First-principles data

[r2SCAN meta-GGA] hexagonal Ti5Cu intermetallic [P-62m, hexagonal]: plasma energy = 2.37 eV, Fermi velocity v_F (rms) = 1.71 ×10⁵ m/s, ρλ = 17.7 ×10⁻¹⁶ Ω m², smallest principal plasma frequency = 2.06 eV, maximum plasma energy ħω_p = 2.89 eV, ρλ along the most favorable axis = 13.1 ×10⁻¹⁶ Ω m²
[r2SCAN meta-GGA] monoclinic Hf3Ni3PdAs4 (hafnium nickel palladium arsenide) [Pm, monoclinic]: plasma energy = 0.98 eV, Fermi velocity v_F (rms) = 2.63 ×10⁵ m/s, ρλ = 142 ×10⁻¹⁶ Ω m², smallest principal plasma frequency = 0.79 eV, maximum plasma energy ħω_p = 1.14 eV, ρλ along the most favorable axis = 100 ×10⁻¹⁶ Ω m²
[r2SCAN meta-GGA] orthorhombic Pd4Sn intermetallic [Fdd2, orthorhombic]: plasma energy = 4.63 eV, Fermi velocity v_F (rms) = 5.40 ×10⁵ m/s, ρλ = 12.8 ×10⁻¹⁶ Ω m², smallest principal plasma frequency = 4.49 eV, maximum plasma energy ħω_p = 4.80 eV, ρλ along the most favorable axis = 12.3 ×10⁻¹⁶ Ω m²
[r2SCAN meta-GGA] monoclinic TiRhPt4 intermetallic [C2/m, monoclinic]: plasma energy = 4.59 eV, Fermi velocity v_F (rms) = 3.88 ×10⁵ m/s, ρλ = 9.99 ×10⁻¹⁶ Ω m², smallest principal plasma frequency = 4.16 eV, maximum plasma energy ħω_p = 4.85 eV, ρλ along the most favorable axis = 8.99 ×10⁻¹⁶ Ω m²